According to r2SCAN meta-GGA, Fe_Al at the (110) APB in AlAs (space group F-43m) (laterally displaced from the ideal structure, net charge 0 e (e > 0)) has a shortest interatomic distance from Fe at the site adjacent to the fault plane (closest site) of 2.385 Å, a distance between Fe and its closest neighboring atom, far from the fault of 2.439 Å and a ΔV_rel at a site remote from the fault plane of -0.9 Å^3.